Simulation summary

SevenNet-l3i5 (machine-learned potential) gives HfTi3O8 (Immm) an alloy formation enthalpy from the P42/mnm parent compounds TiO<sub>2</sub> and HfO<sub>2</sub> of 15.58 meV per atom.